| Formula | Space group | System | Functional | Remark | Result |
|---|---|---|---|---|---|
| TiSi2 | Cmcm | substitutional antimony on the silicon site (Sb_Si), lowest of the nonequivalent sites, elemental-reference or zero-vacancy-energy bounds for the rich limits, equilibrium with other compounds disregarded | optB86b-vdW on r2SCAN geometries | not checked against measurements | solution energy of Sb under Ti-rich conditions, relative to bulk Sb 0.76 eV; solution energy of Sb under Si-rich conditions, relative to bulk Sb 1.61 eV |
| the reaction SiF3* → SiF2* + F* on Si-terminated ZrSi2(021) (axes c < a < b) | - | - | harmonic transition-state theory on optB88-vdW//rev-vdW-DF2 | the same calculation in rev-vdW-DF2 missed its lab check on barriers; the barrier may be too low, as DFT didn't follow the whole path | log10(k1/s⁻¹), forward step, T = 200 °C 1.9; log10(k1/s⁻¹), forward step, T = 300 °C 3.9; log10(k1/s⁻¹), forward step, T = 400 °C 5.2; log₁₀(k_−1/s⁻¹), reverse step, per site with θ = 1 for each reacting adsorbate, T = 300 °C 4.8 |
| diffusion of the pair of substitutional Ti and a vacancy on Si sites in bulk C11b WSi2 | - | - | DFT (r2SCAN) | not checked against measurements | barrier to migration 1.25 eV |
| gaseous Co(O)H | - | name: hydridooxocobalt | binary-encounter-Bethe (BEB) theory on G0W0 levels//ωB97X-D3(BJ) | not checked against measurements | total electron-impact ionization cross section at 100 eV 5.54 Å²; total electron-impact ionization cross section at 200 eV 4.96 Å²; total electron-impact ionization cross section at 500 eV 3.32 Å²; total electron-impact ionization cross section at 1000 eV 2.14 Å² |